Fr2CuAsBr6 (Fm-3m) by r²SCAN+rVV10 -> number of electrons in occupied 3d states per Cu atom 9.8, mean energy of the filled copper 3d states measured from the valence band edge -1.44 eV, number of electrons in occupied 4s states per As atom 2.0, mean energy of the filled arsenic 4s states measured from the valence band edge -10.66 eV, number of electrons in occupied 4p states per As atom 2.5, number of electrons in occupied 4p states per Br atom 5.5
Cu4Au4In (I4/m) by r²SCAN -> number of electrons in occupied 3d states per Cu atom 9.8, normalized first moment of the occupied Cu 3d projected density of states about E_F -2.70 eV, number of electrons in occupied 5d states per Au atom 9.7, normalized first moment of the occupied Au 5d projected density of states about E_F -4.87 eV, number of electrons in occupied 5s states per In atom 1.4, normalized first moment of the occupied In 5s projected density of states about E_F -5.75 eV
NiFeSe2 (P-4m2) by r²SCAN+rVV10 -> number of electrons in occupied 3d states per Ni atom 8.8, normalized first moment of the occupied Ni 3d projected density of states about E_F -1.99 eV, number of electrons in occupied 3d states per Fe atom 6.5, normalized first moment of the occupied Fe 3d projected density of states about E_F -3.35 eV, number of electrons in occupied 4p states per Se atom 4.6, normalized first moment of the occupied Se 4p projected density of states about E_F -3.83 eV
RbLa2C6O6N6Cl (P63/m) by r²SCAN -> number of electrons in occupied 4p states per Rb atom 6.0, mean energy of the filled rubidium 4p states measured from the valence band edge -8.55 eV, number of electrons in occupied 5d states per La atom 1.1, mean energy of the filled lanthanum 5d states measured from the valence band edge -2.57 eV, number of electrons in occupied 4f states per La atom 0.2, mean energy of the filled lanthanum 4f states measured from the valence band edge -1.54 eV
CaGa2Bi (P4/mmm) by r²SCAN -> number of electrons in occupied 4s states per Ga atom 1.6, normalized first moment of the occupied Ga 4s projected density of states about E_F -5.38 eV, number of electrons in occupied 4p states per Ga atom 2.0, normalized first moment of the occupied Ga 4p projected density of states about E_F -2.92 eV, number of electrons in occupied 6s states per Bi atom 1.7, normalized first moment of the occupied Bi 6s projected density of states about E_F -10.95 eV
Na2PaSnTe4 (P2/m) by r²SCAN+rVV10 -> number of electrons in occupied 6d states per Pa atom 2.6, number of electrons in occupied 5f states per Pa atom 1.8, mean energy of the filled protactinium 5f states measured from the valence band edge -1.31 eV, number of electrons in occupied 5s states per Sn atom 1.9, mean energy of the filled tin 5s states measured from the valence band edge -6.29 eV, number of electrons in occupied 5p states per Sn atom 1.8
Ho2Au2In (P4/mbm) by r²SCAN -> number of electrons in occupied 5p states per In atom 2.4, normalized first moment of the occupied In 5p projected density of states about E_F -2.37 eV
CaSn3(P2O7)2 (P2_1/c) by r²SCAN -> number of electrons in occupied 5s states per Sn atom 1.6, mean energy of the filled tin 5s states measured from the valence band edge -4.32 eV, number of electrons in occupied 5p states per Sn atom 1.1, mean energy of the filled tin 5p states measured from the valence band edge -4.39 eV, number of electrons in occupied 3p states per P atom 1.1, mean energy of the filled phosphorus 3p states measured from the valence band edge -6.60 eV
Ca8Pd2Ag (Cm) by r²SCAN -> number of electrons in occupied 4d states per Pd atom 9.7, normalized first moment of the occupied Pd 4d projected density of states about E_F -3.05 eV, number of electrons in occupied 4d states per Ag atom 9.9, normalized first moment of the occupied Ag 4d projected density of states about E_F -4.96 eV
indium(II) telluride (InTe) (C2/m) by r²SCAN+rVV10 -> number of electrons in occupied 5s states per In atom 1.2, mean energy of the filled indium 5s states measured from the valence band edge -5.29 eV, number of electrons in occupied 5p states per In atom 1.7, number of electrons in occupied 5s states per Te atom 1.7, mean energy of the filled tellurium 5s states measured from the valence band edge -10.89 eV, number of electrons in occupied 5p states per Te atom 4.3
TaCr4Al (F-43m) by r²SCAN -> number of electrons in occupied 5d states per Ta atom 4.1, normalized first moment of the occupied Ta 5d projected density of states about E_F -2.10 eV, number of electrons in occupied 3d states per Cr atom 5.2, normalized first moment of the occupied Cr 3d projected density of states about E_F -1.99 eV, number of electrons in occupied 3p states per Al atom 2.3, normalized first moment of the occupied Al 3p projected density of states about E_F -3.37 eV
Fe2Ni (P-3m1) by r²SCAN -> number of electrons in occupied 3d states per Fe atom 6.7, normalized first moment of the occupied Fe 3d projected density of states about E_F -2.79 eV, number of electrons in occupied 3d states per Ni atom 8.7, normalized first moment of the occupied Ni 3d projected density of states about E_F -2.79 eV
Rh2InAl (P4/mmm) by r²SCAN -> number of electrons in occupied 3p states per Al atom 2.0, normalized first moment of the occupied Al 3p projected density of states about E_F -4.28 eV
MnTeSe (F-43m) by r²SCAN -> number of electrons in occupied 4p states per Se atom 4.6, normalized first moment of the occupied Se 4p projected density of states about E_F -3.18 eV
La6BiSb2As3 (C2/m) by r²SCAN+rVV10 -> number of electrons in occupied 5d states per La atom 1.9, number of electrons in occupied 4f states per La atom 0.2, normalized first moment of the occupied La 4f projected density of states about E_F -1.21 eV, number of electrons in occupied 6s states per Bi atom 1.6, normalized first moment of the occupied Bi 6s projected density of states about E_F -9.98 eV, number of electrons in occupied 6p states per Bi atom 3.7
TlSrUCl6 (P-31c) by r²SCAN+U -> number of electrons in occupied 6s states per Tl atom 2.0, mean energy of the filled thallium 6s states measured from the valence band edge -5.17 eV, number of electrons in occupied 6p states per Tl atom 0.6, number of electrons in occupied 6d states per U atom 1.6, number of electrons in occupied 5f states per U atom 3.2, mean energy of the filled uranium 5f states measured from the valence band edge -0.06 eV